Computed values

## near-interface N dangling bond with mixed back bonds (two Ga, one Al) for Si3N4 on polar-oriented Al0.25Ga0.75N, 0.9 Å into the Al0.25Ga0.75N from interface 2, the N face, (000-1), of Al0.25Ga0.75N against Si3N4, total charge +1, reaction: N-H + H on an anion → bare N + H2
HSE06 + transition-state theory with a kT/h prefactor results
remark: one path at one site in one model; a lower spin state wasn't relaxed; not checked against measurements
log10 of the ZPE-corrected forward rate constant in s⁻¹ at 125 °C: -58.6
log10 of the ZPE-corrected forward rate constant in s⁻¹ at 400 °C: -29.2

## clean Cu(110) surface, O atom (in ClMoO2; bonded to Mo, and to 2 Cu of the surface) of the adsorbed product of the step MoO2Cl2 → MoO2Cl* + Cl*, coverage = 0.93/nm2
PBEsol ΔSCF on r2SCAN+rVV10 geometries results
remark: its lab check passed, but had no case like this; not fully relaxed in its magnetic state; the product may have lower forms
O 1s BE (vs. EF, one-point calibration to experiment): 530.52 eV